LuAlSi (lutetium aluminum silicide) [Cmcm]
functional: RPBE
remark: not checked against measurements
squared Drude plasma energy (along a): 27.4 eV²
squared Drude plasma energy (along b): 11.1 eV²
squared Drude plasma energy (along c): 18.8 eV²